Computed values

With DFT (r2SCAN), we obtain for ordered RuGe0.5Si0.5 [P4/mmm] ((110) biaxial strain, ε = -2%) a lattice constant a of 2.960 Å, a lattice constant c of 5.834 Å, a density of 9.845 g/cm³, a mean distance to the nearest neighbour of 2.503 Å, a shortest distance from Ru to its first shell of neighbours of 2.490 Å and a longest distance from Ru to its first shell of neighbours of 3.008 Å.
With DFT-PBEsol, we obtain for NaLiMn4S8 [F-43m] a net magnetic moment of 0.71 μB per atom.
Calculations on Sn2Pt2S7Se [P3m1] with HSE06@PBE yield a theoretical smallest direct gap of 1.859 eV.
With GFN1-xTB (tight binding), we obtain for ordered Ge0.125Si0.875 [Amm2] a lowest optical phonon at the zone centre (negative if imaginary) of 76.86 cm⁻¹.